Calculated properties

At the rev-vdW-DF2//r2SCAN+rVV10 level, the etch step (*O)2Si(OH)2 + H2O(g) + NH3(g) → (*O)Si(OH)3 + *OH + NH3(g) (H2O breaking the Si-O back bond, with NH3 as the proton's relay; once the site has reacted with 1 H2O) on a-SiO2 surface with OH coverage of 4.1 nm⁻² (initial coordination shell of the reacting Si: 4 O at 1.61, 1.63, 1.63 and 1.63 Å, scissile bond 1.63 Å, supercell area 1.45 nm²) (remark: r2SCAN+rVV10 missed its lab check on barriers; a higher saddle may lie on the way; one patch of a glass that a learned potential made; one site of one small amorphous model; the surface is metastable, as it has a lower form) shows an intrinsic activation barrier (referenced to the adsorbed reactants) of 1.07 eV, an energy of the transition state with respect to the infinitely separated reactants of -0.50 eV, an E_a,rev (from an intermediate) of 0.53 eV and an overall barrier height (greatest energy of any state above any preceding one, desorption steps included) of 1.35 eV.
According to rev-vdW-DF2//r2SCAN+rVV10, the reaction Ru(dmbd)(CO)2* + H2 → Ru(dmbd)(CO)2(H2) (which leaves the surface) on Al2O3 (amorphous, 7.2 OH/nm²) with the adsorbate from Ru(dmbd)(CO)3 → Ru(dmbd)(CO)2* + CO (1.11 nm² surface unit cell) (remark: not checked against measurements; one patch of a glass that a learned potential made; the slab has a lower form) has a ΔE‡ (from the adsorbed state) of 0.74 eV, an energy of the transition state with respect to the separated reactants of 0.64 eV, an E(adsorbed products) − E(separated reactants) of 0.17 eV, a reaction energy from the separated reactants to the separated products of 0.79 eV and a desorption energy E_des of the gas-phase product of 0.62 eV.
At the PBE0-D3(BJ) on r2SCAN+rVV10 geometries level, the reaction Si-N + H2O → Si-OH + H-N of one molecule with one Si-N bond in Hf2Si2O5N2 glass (one typical site, r(Si–N) = 1.69 Å, CN of attacked Si = 2 O + 2 N, CN of leaving N = 3 Si, θ(Si–N–Si) = 120°, 151° from the reacting bond) (remark: barely checked against measurements; a learned potential made the glass; other bonds change too; probably about 0.2 eV too low, to judge by coupled cluster on molecules; the search is unsure in glasses with a metal; includes the molecule's move from another atom, where it may react more easily; the attacked bond doesn't fully break) shows a transition-state energy above the molecule's lowest state beside the bond of 3.05 eV.
At the RPBE//r2SCAN+rVV10 level, the reaction AcOH → OAc* + H* (by O-H scission; AcOH = acetic acid) on Co (0001), bare (0.84 nm² surface unit cell) (remark: r2SCAN+rVV10 missed its lab check on barriers) shows a ΔE‡ (from the adsorbed state) of 0.74 eV and an energy of the transition state with respect to the separated reactants of 0.66 eV.
At the ωB97M-V//r2SCAN+rVV10 level, the etch step (*N)2(*NH)SiF + H2O(g) → (*N)2SiF(OH)···*NH2 (H2O adding across the Si-N back bond (to *NH)) on (0001) surface of β-Si3N4 with 6.0 NH2 nm⁻² and 6.0 NH nm⁻² (surface unit cell of 1.50 nm²) (remark: r2SCAN+rVV10 missed its lab check on barriers) shows a ΔE‡ relative to the adsorbed state of 1.83 eV, an E_TS − E_separated reactants of 1.41 eV and an E_b,rev of 0.77 eV.
At the r2SCAN+rVV10 level, the reaction Hf-O + NH3 → Hf-NH2 + H-O of one molecule with one Hf-O bond in HfSiO4 glass (at one Hf–O–Hf bridge of 107° chosen for a low-energy transition state and product, scissile bond 1.97 Å, 6 O around the attacked Hf, 2 Hf around the leaving O) (remark: barely checked against measurements; a learned potential made the glass; other bonds change too; probably about 0.2 eV too low, to judge by coupled cluster on molecules; the search is unsure in glasses with a metal; includes the molecule's move from another atom, where it may react more easily; the attacked bond doesn't fully break) shows a transition-state energy above the molecule's lowest state beside the bond of 1.79 eV.
According to HSE06-D3(BJ)//r2SCAN+rVV10, the etch step (*Si)SiCl3 + HCl(g) → *SiH + SiCl4(g) (HCl breaking the last Si-Si back bond; once the site has reacted with 2 Cl2; Ge in place of one of the site's Si neighbours) on Si(100)-(2×1):Cl with one Cl on each dimer atom (surface unit cell of 1.18 nm²) (remark: r2SCAN+rVV10 missed its lab check on barriers; a barrierless path may exist; a higher saddle may lie on the way; a lower path may exist; includes the strain of a crowded layer; other bonds change too; the saddle covers only a later part of the step) has an E_a from the initial state of the path of 1.41 eV and an E_TS − E_separated reactants of 0.16 eV.
At the rev-vdW-DF2//r2SCAN+rVV10 level, the etch step (*Ge)2(*SiF)GeF + F(g) → (*Ge)2GeF2 + *SiF• (F• breaking the Ge-Si dimer bond, from the Ge side) on F-terminated Si0.5Ge0.5(100)-(2×1) surface with one F per dimer atom (surface unit cell of 1.22 nm²) (remark: r2SCAN+rVV10 missed its lab check on barriers; a barrierless path may exist; its electronic state is in doubt; one random arrangement of the alloy; semilocal DFT tends to lower or remove radicals' barriers) shows an E_a from the initial state of the path of 0.36 eV, an E_TS − E_separated reactants of -3.09 eV and an E_b,rev of 0.29 eV.
According to rev-vdW-DF2//r2SCAN+rVV10, the reaction SiHCl3 → SiHCl2* + Cl* on pristine Ge(100) with tilted dimers in a p(2×2) arrangement (1.28 nm² surface unit cell) (remark: r2SCAN+rVV10 missed its lab check on barriers; a lower path may exist) has a ΔE‡ (from the adsorbed state) of 0.42 eV and an energy of the transition state with respect to the separated reactants of 0.02 eV.
At the rev-vdW-DF2//r2SCAN+rVV10 level, the etch step *La + *OH + HBr(g) → *La-Br + H2O(g) (HBr turning OH into H2O) on hydroxylated hexagonal La2O3(0001), with 10.0 OH per nm² (surface unit cell of 1.20 nm²) (remark: not checked against measurements; a higher saddle may lie on the way; a lower path may exist; the saddle covers only a later part of the step; the saddle may be that of another motion; the surface has many forms, and lower ones may exist; the surface is metastable, as it has a lower form) shows an E_a from the initial state of the path of 0.70 eV and an E_TS − E_separated reactants of -1.37 eV.
According to optB88-vdW//r2SCAN+rVV10, the reaction O-H* + Hf(OtBu)4 → O-Hf(OtBu)3* + tBuOH (Hf(OtBu)4 = tetrakis(tert-butoxo)hafnium) at a full inhibitor layer of butylphosphonic acid (bound by BuPO3H2 + OH* → PC4H10O3* + H2O; 3.3 per nm²) on a-HfO2 with a surface OH coverage of 6.7 per nm² (1.19 nm² surface unit cell) (remark: not checked against measurements; crowded by its periodic images; from a constrained structure, not a true saddle; one patch of a glass that a learned potential made; other bonds change too) has a ΔE‡ (from the adsorbed state) of 7.13 eV.
According to r2SCAN+rVV10, the reaction SiHCl3(g) → SiHCl2* + Cl* (dissociative adsorption) at the two atoms of one dimer (bare Si and bare Si) on H-terminated Si(001)-(2×1) apart from the reaction site, with one As atom in the nearest equivalent top-layer site not bonded to the reaction site (As without H, 2.36 nm² supercell) (remark: this method missed its lab check on barriers) has a transition-state energy relative to the adsorbed state of 0.19 eV, an E_TS − E(separated reactants) of -0.19 eV, an energy barrier of the reverse step of 2.24 eV and an E_a,overall (largest energy increase from any state to a later one) of 0.19 eV.
According to r2SCAN+rVV10, the reaction Hf(NEtMe)4 → C12H31HfN4* + H* (by C-H scission; Hf(NEtMe)4 = tetrakis(ethylmethylamido)hafnium) on Ru (0001), bare (1.01 nm² surface unit cell) (remark: this method missed its lab check on barriers; crowded by its periodic images) has a ΔE‡ (from the adsorbed state) of 0.40 eV and an energy of the transition state with respect to the separated reactants of -3.46 eV.
At the ωB97M-V//r2SCAN+rVV10 level, the ligand transfer O* + NbCl5 → O-NbCl4* + Cl*, which hands Cl to a top Zr atom (originally bonded to 6 O) on ZrO2(-111) (monoclinic phase, bare surface) (surface unit cell of 1.33 nm²) (remark: not checked against measurements; a higher saddle may lie on the way) shows a ΔE‡ relative to the adsorbed state of 0.39 eV, an E_TS − E_separated reactants of -3.25 eV and an E_b,rev of 0.75 eV.
According to r2SCAN on r2SCAN+rVV10 geometries, the reaction Si-O + HCl → Si-Cl + H-O of one molecule with one Si-O bond in Si2N2O glass (for the bond with the lowest-energy transition state found) (remark: barely checked against measurements; a learned potential made the glass; probably about 0.2 eV too low, to judge by coupled cluster on molecules; the molecule may have easier ways to react; the attacked bond doesn't fully break) has a transition-state energy above the molecule's lowest state beside the bond of 0.39 eV.
According to HSE06-D3(BJ)//r2SCAN+rVV10, the reaction In (second layer) + Si (top layer) → In (top layer) + Si (second layer) (direct exchange between the top two layers; the two bonded atoms swap places directly, with no adatom or vacancy to help) on unpassivated, adsorbate-free Si(001) surface, 2×1 (surface cell area 2.36 nm²) (remark: not checked against measurements; the surface rearranged as it relaxed) has an activation energy E_a of 1.15 eV and an energy barrier of the reverse step of 1.85 eV.
At the optB88-vdW//r2SCAN+rVV10 level, the reaction Ru(dmbd)(CO)3 → Ru(CO)3* + dmbd* (Ru(dmbd)(CO)3 = tricarbonyl(2,3-dimethylbutadiene)ruthenium) at a full inhibitor layer of butanethiol (bound by BuSH → C4H9S* + ½ H2; 5.6 per nm²) on bare TiN(100) surface (1.78 nm² surface unit cell) (remark: not checked against measurements; from a constrained structure, not a true saddle; its electronic state is in doubt; the inhibitors move aside, over an unknown barrier; the reference layer relaxed to a lower form) shows a ΔE‡ (from the adsorbed state) of 6.51 eV.
At the r2SCAN+rVV10 level, the reaction Cl* + H* → HCl(g) (recombinative desorption) at neighbouring atoms of two dimers in one row (Si-Cl and C-H) on otherwise hydrogen-covered silicon (001)-(2×1) surface (surface cell area 2.36 nm²) (remark: this method missed its lab check on barriers; a higher saddle may lie on the way; a lower path may exist; other bonds change too; the saddle may be that of another motion; the surface rearranged as it relaxed) shows an activation energy E_a of 3.38 eV, a reverse barrier from the adsorbed products of 0.05 eV and an overall kinetic barrier for reaction and desorption (largest cumulative climb between any state and a later one) of 3.59 eV.